crystal; case; theory; average Bader charge per Sc atom [e]; average Bader charge per Hf atom [e]; average Bader charge per W atom [e]; average Bader charge per O atom [e]
monoclinic (P21/c) HfO2 with Sc on 12.5% of the cation sites and W on 6.25% of the cation sites; stress-free, one quasi-random Hf26Sc4W2O64 cell; r2SCAN+rVV10; 2.12; 2.72; 3.13; -1.33